Simulation summary

Compound & Symmetry & System & Method & Remark & Result \\
\hline
Hf3S4Se2 & P3m1, trigonal & - & PBE+D3(BJ) & - & reciprocal of the direction-averaged inverse hole effective mass 0.302 m0; arithmetic mean of the Voigt and Reuss shear moduli 27.99 GPa; VRH-averaged elastic modulus E 67.77 GPa; configurational energy relative to the ordered P-3m1 structure containing 17% unlike pairs -3.604 meV/atom \\
MoSi2-type Hf2Cu & - & +1.6% (001) biaxial strain & r2SCAN & without LO-TO splitting & highest-frequency Γ mode without LO–TO splitting 162 cm-1 \\